r²SCAN predicts that a substitutional Al impurity at the C site in zincblende silicon carbide (charge state +3, 2 unpaired electrons, off-site Al resembling a vacancy-interstitial pair) has an on-site spring constant k_min of aluminum in the most compliant direction of 11.9 eV/Å², an intermediate principal on-site spring constant k_mid of aluminum of 21.1 eV/Å² and an on-site spring constant k_max of aluminum in the direction of greatest stiffness of 21.1 eV/Å².